First-principles data

- CdReCO$_6$ (P$\bar{1}$, No. 2): r2SCAN meta-GGA D$_{calc}$ 4.62 g/cm³, energy above the convex hull of competing phases 101 meV per atom, cohesive energy (E$_{coh}$) 5.22 eV per atom
- NaBi3S2 (P-3m1): r2SCAN meta-GGA D$_{calc}$ 7.19 g/cm³, energy above the convex hull of competing phases 157 meV per atom, cohesive energy (E$_{coh}$) 2.73 eV per atom
- BaIr2As2 (I4/mmm): r²SCAN+rVV10 D$_{calc}$ 10.53 g/cm³, energy above the convex hull of competing phases -32 meV per atom, cohesive energy (E$_{coh}$) 5.46 eV per atom, DOS(E$_F$) 0.53 per eV per atom
- Pd$_2$SbPo (P$\bar{6}$m2, No. 187): r2SCAN meta-GGA D$_{calc}$ 10.17 g/cm³, energy above the convex hull of competing phases 30 meV per atom, cohesive energy (E$_{coh}$) 3.57 eV per atom, DOS(E$_F$) 0.46 per eV per atom
- Ce$_2$RuCN$_2$ (Immm, No. 71): r2SCAN meta-GGA D$_{calc}$ 8.27 g/cm³, energy above the convex hull of competing phases 135 meV per atom, cohesive energy (E$_{coh}$) 6.24 eV per atom, DOS(E$_F$) 0.49 per eV per atom
- CaSn6Te2 (P-3m1): DFT (PBEsol) D$_{calc}$ 6.29 g/cm³, DOS(E$_F$) 0.46 per eV per atom
- PdAlSi (F$\bar{4}$3m, No. 216): DFT (PBEsol) D$_{calc}$ 5.57 g/cm³, DOS(E$_F$) 0.33 per eV per atom
- SrPd2H2 (I-4m2): DFT (PBEsol) D$_{calc}$ 7.50 g/cm³, DOS(E$_F$) 0.29 per eV per atom
- BaGeSe$_3$ (P2$_1$, No. 4), ISPIN = 1: r²SCAN+rVV10 D$_{calc}$ 5.02 g/cm³, cohesive energy (E$_{coh}$) 4.07 eV per atom [measured: BaGeSe3 (orthorhombic): density 4.74 g/cm³ (directly measured, below X-ray density)]
- TlSnPTe (Cmc2$_1$, No. 36): r²SCAN+rVV10 D$_{calc}$ 6.57 g/cm³, energy above the convex hull of competing phases 93 meV per atom, cohesive energy (E$_{coh}$) 3.10 eV per atom, DOS(E$_F$) 0.05 per eV per atom
- CsRbO$_2$ (C2/c, No. 15): r2SCAN meta-GGA D$_{calc}$ 4.25 g/cm³, energy above the convex hull of competing phases 14 meV per atom
- NaZnP (P4/nmm, No. 129): r²SCAN+rVV10 D$_{calc}$ 3.60 g/cm³, energy above the convex hull of competing phases 13 meV per atom, cohesive energy (E$_{coh}$) 2.64 eV per atom
- LaMgAg (P$\bar{6}$2m, No. 189): r2SCAN meta-GGA D$_{calc}$ 5.70 g/cm³, energy above the convex hull of competing phases -16 meV per atom, cohesive energy (E$_{coh}$) 3.11 eV per atom, DOS(E$_F$) 1.04 per eV per atom
- PmRu$_2$P$_2$ (I4/mmm, No. 139): r2SCAN meta-GGA D$_{calc}$ 8.40 g/cm³, energy above the convex hull of competing phases -44 meV per atom, DOS(E$_F$) 0.42 per eV per atom
- Ba$_3$Pb$_5$S$_8$ (P1, No. 1): r²SCAN+rVV10 D$_{calc}$ 6.04 g/cm³, energy above the convex hull of competing phases 9 meV per atom, cohesive energy (E$_{coh}$) 4.25 eV per atom
- HfNiSb (F$\bar{4}$3m, No. 216): r2SCAN meta-GGA D$_{calc}$ 10.64 g/cm³, cohesive energy (E$_{coh}$) 5.09 eV per atom, DOS(E$_F$) 0.488 per eV per atom
- Ti$_2$InB (P6$_3$/mmc, No. 194): DFT (PBE) D$_{calc}$ 5.60 g/cm³, energy above the convex hull of competing phases 113 meV per atom, cohesive energy (E$_{coh}$) 5.17 eV per atom, DOS(E$_F$) 0.64 per eV per atom
- cubic perovskite KPaO$_3$: r2SCAN meta-GGA D$_{calc}$ 6.39 g/cm³, energy above the convex hull of competing phases -63 meV per atom, cohesive energy (E$_{coh}$) 6.52 eV per atom
- TiTa$_5$AuGe (Pmm2, No. 25): r2SCAN meta-GGA D$_{calc}$ 14.75 g/cm³, energy above the convex hull of competing phases 127 meV per atom, cohesive energy (E$_{coh}$) 6.63 eV per atom, DOS(E$_F$) 1.23 per eV per atom
- K2MgFeF6 (Immm): r²SCAN+U D$_{calc}$ 3.40 g/cm³, energy above the convex hull of competing phases 3 meV per atom
- ThOs$_2$Al (R$\bar{3}$m, No. 166): r2SCAN meta-GGA D$_{calc}$ 14.48 g/cm³, energy above the convex hull of competing phases 59 meV per atom, cohesive energy (E$_{coh}$) 6.81 eV per atom, DOS(E$_F$) 0.94 per eV per atom
- Cl6Rb3Tb (R3, No. 146): r2SCAN meta-GGA D$_{calc}$ 2.90 g/cm³, energy above the convex hull of competing phases 25 meV per atom
- SrPbLaF7 (Imm2): r2SCAN meta-GGA D$_{calc}$ 6.28 g/cm³, cohesive energy (E$_{coh}$) 5.27 eV per atom
- Mg5Hg4Sb (P4/mmm): DFT (PBEsol) D$_{calc}$ 8.27 g/cm³, DOS(E$_F$) 0.33 per eV per atom
- SrTeO$_3$ (Pc, No. 7), ISPIN = 1: r2SCAN meta-GGA D$_{calc}$ 4.96 g/cm³, cohesive energy (E$_{coh}$) 4.53 eV per atom [measured: SrTeO3 (phase not stated): density 4.82 g/cm³]
- LiCo$_4$AlO$_8$ (F$\bar{4}$3m, No. 216): r2SCAN meta-GGA D$_{calc}$ 5.29 g/cm³, energy above the convex hull of competing phases -5 meV per atom, cohesive energy (E$_{coh}$) 5.16 eV per atom
- Li11Ta3O9F4 (Cm): r²SCAN+rVV10 D$_{calc}$ 5.65 g/cm³, energy above the convex hull of competing phases 37 meV per atom, cohesive energy (E$_{coh}$) 5.41 eV per atom
- SrAu$_3$Ge (P4/nmm, No. 129): r2SCAN meta-GGA D$_{calc}$ 11.27 g/cm³, energy above the convex hull of competing phases -20 meV per atom, cohesive energy (E$_{coh}$) 3.74 eV per atom, DOS(E$_F$) 0.43 per eV per atom
- Hf$_3$HgN (Cmcm, No. 63): r²SCAN+rVV10 D$_{calc}$ 14.48 g/cm³, energy above the convex hull of competing phases -42 meV per atom, cohesive energy (E$_{coh}$) 6.10 eV per atom, DOS(E$_F$) 0.50 per eV per atom
- LaCoSn$_2$ (Cmcm, No. 63): r2SCAN meta-GGA D$_{calc}$ 7.56 g/cm³, energy above the convex hull of competing phases 25 meV per atom, cohesive energy (E$_{coh}$) 4.29 eV per atom, DOS(E$_F$) 0.22 per eV per atom
- SrAu$_4$Zn (Cmmm, No. 65): r²SCAN+rVV10 D$_{calc}$ 12.86 g/cm³, energy above the convex hull of competing phases 0 meV per atom, cohesive energy (E$_{coh}$) 3.65 eV per atom, DOS(E$_F$) 0.36 per eV per atom
- MoB$_2$ (P6$_3$/mmc, No. 194): r2SCAN meta-GGA D$_{calc}$ 6.83 g/cm³, cohesive energy (E$_{coh}$) 6.33 eV per atom, DOS(E$_F$) 0.164 per eV per atom [measured: MoB2 (AlB2 type, P6/mmm): density 7780 kg/m³, or 7.78 g/cm³; MoB2 (phase not stated): cohesive energy 446.1 kcal/mol (derived from formation enthalpy at 298 K)]